{"formula": "(2×1)-reconstructed Si(100) carrying one H on every dimer atom", "case": "etch step (*Si)2SiF2 + HF(g) → (*Si)SiF3 + *SiH (HF breaking the Si-Si back bond; once the site has reacted with 1 HF), surface unit cell of 1.18 nm²", "xc": "transition-state theory on rev-vdW-DF2//r²SCAN+rVV10", "remark": "r2SCAN+rVV10 missed its lab check on barriers", "log10 of the rate per vacant site in s⁻¹ for barrier crossing from the gas phase, 1 Torr and 25 °C": -15.9, "log10 of the rate per vacant site in s⁻¹ for barrier crossing from the gas phase, 1 Torr and 250 °C": -7.8, "log10 of the rate per vacant site in s⁻¹ for barrier crossing from the gas phase, 1 Torr and 600 °C": -3.4, "log10(k/s⁻¹) from the adsorbed state at 25 °C": -10.1, "log10(k/s⁻¹) from the adsorbed state at 250 °C": -0.6}
{"formula": "gas-phase reaction [Sr(OH)2]2 → 2 Sr(OH)2", "xc": "ωB97M-V//PBE0-D3(BJ)", "remark": "not checked against measurements", "ΔH_diss(298 K) [kJ/mol]": 248.8, "ΔG_rxn at 298 K and 1 bar [kJ/mol]": 204, "ΔG_rxn at 500 K and 1 bar [kJ/mol]": 172, "ΔG_rxn at 700 K and 1 bar [kJ/mol]": 142}
{"formula": "reaction GeH₂I(g) + e⁻ → GeHI⁺(g) + H⁻(g) + e⁻", "xc": "CCSD(T)//ωB97X-D3(BJ)", "remark": "not checked against measurements", "thermochemical threshold Eth(0 K) [eV]": 10.16}
{"formula": "Si2N• center near the Si₃N₄/Si(001) interface", "case": "3.1 Å into the amorphous Si3N4 from interface 1, total charge 0, reaction: N• + H2 → N-H + H", "xc": "LC-ωPBE", "remark": "one path at one site in one model; the products have a lower arrangement; not checked against measurements", "activation energy for the reverse reaction, Ea,r [eV]": 0.80}
{"formula": "InGaZnO₄ in the amorphous state", "case": "O atom (bonded to 3 In; 3.75 Å from the defect) at an O vacancy holding one H (charge +1; as H on metal; the missing O was bonded to 1 In, 2 Ga and 1 Zn; nearest metals Zn at 2.0 Å, Ga at 2.2 Å, In at 2.3 Å, Zn at 3.3 Å and Ga at 3.4 Å)", "xc": "LAK on r²SCAN geometries", "remark": "such values missed their lab check; a learned potential made the glass; includes a lasting rearrangement of the glass", "¹⁷O NMR quadrupolar coupling parameter C_Q [MHz]": 4.50}
{"formula": "lanthanum and titanium co-doped monoclinic Hf₀.₅Zr₀.₅O₂ (P21/c) on 6.25% and 3.12% of cation sites respectively, with 1.56% of O sites vacant for charge compensation", "case": "no applied stress, one SQS realization with cell contents Zr₁₅Hf₁₄La₂TiO₆₃", "xc": "LDA", "remark": "not checked against measurements", "orientationally averaged ε∞": 5.16}
{"formula": "gaseous Al(NHSiH2NHSiH2CH3)(CH3)2", "xc": "ωB97X-D3(BJ)", "dipole moment [D]": 2.13}
{"formula": "CH₃CH_ads → CH₃C_ads + H_ads on aluminum-terminated theta-phase CuAl₂(001)", "xc": "r²SCAN+rVV10//rev-vdW-DF2", "remark": "the same calculation in rev-vdW-DF2 missed its lab check; the surface itself rearranges", "ETS − EIS, with the adsorbed reactant as initial state [eV]": 1.56}
{"formula": "clean Mo(110) surface", "case": "C atom (bonded to O and 2 C, and to Mo of the surface) of intact adsorbed acetylacetone (enol), coverage = 0.89/nm2", "xc": "r²SCAN+rVV10", "internuclear distance of the carbon-oxygen bond [Å]": 1.37, "min. C-C bond distance [Å]": 1.43, "C-C bond length (max) [Å]": 1.50, "bond length between adsorbate C and surface Mo [Å]": 2.47, "z coordinate relative to the highest non-hydrogen atom of the slab without adsorbate [Å]": 2.1}
{"formula": "Cl-covered W(110) at a coverage of 3.5 Cl atoms/nm², starting from the clean surface", "case": "surface unit cell of 0.85 nm²", "xc": "r²SCAN+rVV10", "remark": "this method missed its lab check on level shifts", "Φ [eV]": 4.50, "work function change relative to the unmodified surface [eV]": -0.43}
{"formula": "(110)-oriented rutile TiO₂ with a bare surface", "case": "reaction Ti(OCH3)* + CH3OH(g) → Ti(OCH3)2* + H* (on O) at a top Ti atom (originally bonded to 5 O), surface unit cell of 1.15 nm²", "xc": "rev-vdW-DF2//r²SCAN+rVV10", "remark": "not checked against measurements; a state may be metastable; sensitive to the slab's thickness", "ligand uptake energy (negative = exothermic) [eV]": -0.04}
{"formula": "Ti adatom defect on a suspended 1T-PtS₂ monolayer", "xc": "dielectric-dependent range-separated hybrid r²SCAN", "remark": "the same atoms are lower as another defect; one charge is never the lowest in HSE06 (negative U); such values missed their lab check", "(+1/0) defect level above the top of the valence band [eV]": 0.75, "(+1/0) defect level below the bottom of the conduction band [eV]": 2.41, "CTL (+1/0) w.r.t. vacuum [eV]": -6.52}